| Compound | Space group | System | Theory | Density of states within about 0.4 eV of the Fermi level [states/eV per atom] | Spin polarisation near the Fermi level [%] | Largest spin moment on one atom [μB] |
|---|---|---|---|---|---|---|
| Cu$_{10}$PtCo | C2/m | pressure: 3 GPa | HSE06 | 0.229 | -4.60 | 2.004 |